Computed values

a single Bi adatom on Mo(211); transition-state theory on PBEsol with r2SCAN+rVV10's prefactor (remark: the same calculation in r2SCAN+rVV10 missed its lab check on barriers; the prefactor is assumed, and may be tenfold off); rate per path of exchange with a surface atom (25 °C): 1.4e-17 s⁻¹; rate per path of exchange with a surface atom (100 °C): 8.9e-12 s⁻¹; rate per path of exchange with a surface atom (250 °C): 3.8e-05 s⁻¹; rate per path of exchange with a surface atom (400 °C): 0.18 s⁻¹
W monomer on a monolayer of Mo strained pseudomorphically to Ta(110); transition-state theory on PBEsol with r2SCAN+rVV10's prefactor (remark: not checked against measurements; the added element's arrangement is assumed; the prefactor is assumed, and may be tenfold off); rate per path of exchange with a surface atom (25 °C): 1.2e-06 s⁻¹; rate per path of exchange with a surface atom (100 °C): 0.0047 s⁻¹; rate per path of exchange with a surface atom (250 °C): 57 s⁻¹; rate per path of exchange with a surface atom (400 °C): 10000 s⁻¹
single W adatom on Ru-substituted Cu(100) (Ru in 1/4 of the top layer); transition-state theory on RPBE (remark: not checked against measurements; the adatom is metastable, as it's lower once it enters or rearranges the surface; the slab's magnetism may be an artefact; the added element's arrangement is assumed; the prefactor is assumed, and may be tenfold off); rate per path of exchange with a surface atom (25 °C): 4e+07 s⁻¹; rate per path of exchange with a surface atom (100 °C): 5.6e+08 s⁻¹; rate per path of exchange with a surface atom (250 °C): 1.2e+10 s⁻¹; rate per path of exchange with a surface atom (400 °C): 7.1e+10 s⁻¹
lone V ad-atom on Au(100); transition-state theory on RPBE with r2SCAN+rVV10's prefactor (remark: the same calculation in r2SCAN+rVV10 missed its lab check on barriers; the prefactor is assumed, and may be tenfold off); rate per path of exchange with a surface atom (25 °C): 1.7e+11 s⁻¹
individual Ir atom on the (100) surface of Pt; transition-state theory on r2SCAN+rVV10 (remark: this method missed its lab check on barriers; functionals disagree on its spin; the prefactor is assumed, and may be tenfold off); rate per path of exchange with a surface atom (25 °C): 1.6e+09 s⁻¹; rate per path of exchange with a surface atom (100 °C): 7.1e+09 s⁻¹; rate per path of exchange with a surface atom (250 °C): 3.7e+10 s⁻¹; rate per path of exchange with a surface atom (400 °C): 9.4e+10 s⁻¹
a single Au adatom on Ir(110); transition-state theory on RPBE with PBEsol's prefactor (remark: the same calculation in r2SCAN+rVV10 missed its lab check on barriers; the prefactor is assumed, and may be tenfold off); rate per path of exchange with a surface atom (25 °C): 3.9e-09 s⁻¹; rate per path of exchange with a surface atom (100 °C): 5.5e-05 s⁻¹; rate per path of exchange with a surface atom (250 °C): 3.0 s⁻¹; rate per path of exchange with a surface atom (400 °C): 1200 s⁻¹
individual Bi atom on the (110) surface of Al; transition-state theory on RPBE with r2SCAN+rVV10's prefactor (remark: the same calculation in r2SCAN+rVV10 missed its lab check on barriers; the prefactor is assumed, and may be tenfold off); rate per path of exchange with a surface atom (25 °C): 16 s⁻¹; rate per path of exchange with a surface atom (100 °C): 2400 s⁻¹; rate per path of exchange with a surface atom (250 °C): 720000 s⁻¹; rate per path of exchange with a surface atom (400 °C): 1.7e+07 s⁻¹
Ru/Ti(0001) (single adatom, 3% biaxial tensile strain); transition-state theory on r2SCAN+rVV10 with PBEsol's prefactor (remark: not checked against measurements; the prefactor is assumed, and may be tenfold off); rate per path of exchange with a surface atom (25 °C): 0.0084 s⁻¹; rate per path of exchange with a surface atom (100 °C): 6.8 s⁻¹; rate per path of exchange with a surface atom (250 °C): 14000 s⁻¹; rate per path of exchange with a surface atom (400 °C): 960000 s⁻¹
individual W atom on the (0001) surface of Hf; transition-state theory on PBEsol (remark: the same calculation in r2SCAN+rVV10 missed its lab check on barriers; the search for paths was incomplete; functionals disagree on its spin; the prefactor is assumed, and may be tenfold off); rate per path of exchange with a surface atom (25 °C): 0.026 s⁻¹; rate per path of exchange with a surface atom (100 °C): 16 s⁻¹; rate per path of exchange with a surface atom (250 °C): 24000 s⁻¹; rate per path of exchange with a surface atom (400 °C): 1.4e+06 s⁻¹
individual Ti atom on the (100) surface of Rh; transition-state theory on RPBE with r2SCAN+rVV10's prefactor (remark: the same calculation in r2SCAN+rVV10 missed its lab check on barriers; the prefactor is assumed, and may be tenfold off); rate per path of exchange with a surface atom (25 °C): 9.4e-07 s⁻¹; rate per path of exchange with a surface atom (100 °C): 0.0047 s⁻¹; rate per path of exchange with a surface atom (250 °C): 77 s⁻¹; rate per path of exchange with a surface atom (400 °C): 17000 s⁻¹